Calculated properties

With HISS, we obtain for a nearest-neighbor Cd_Ga–Si_Ga pair in GaN (net spin 1 μB at charge +1 and 0 μB at charge 0) an offset ΔQ of the potential energy curve minima for charge states +1 and 0 of 1.89 amu^½ Å and a max. atomic displacement, +1/0 of 0.12 Å.
With scalar-relativistic CCSD(T), we obtain for a single gas-phase pair of neutral B and Nb atoms (lowest electronic state found, relative to the separate atoms) (remark: not checked against measurements) an interatomic potential energy U(r) at r = 1.5 Å of -0.752 eV and an interatomic potential energy U(r) at r = 1.6 Å of -1.911 eV.
Calculations on the gas-phase reaction ZnH(NMe2) → Zn + HNMe2 with r2SCAN-D4//PBE0-D3(BJ) (remark: not checked against measurements) yield a ΔH_298K for the reaction of 15.4 kJ/mol.
Calculations on CoSi2(111)-Si surface carrying an atomic P adlayer (1.12 nm² cell) with r2SCAN+rVV10//rev-vdW-DF2 (remark: not checked against measurements) yield an E_form per adsorbate (mean, 16.1 nm⁻², reference states PH3(g), H2(g)) of -0.48 eV.